DFT results

Within r2SCAN+U, Ni$_{4}$In$_{2}$RhSbO$_{12}$ in R3, rhombohedral (remark: the magnetic order is undecided) is found to have a magnetic moment per atom of 0.30 μB/atom.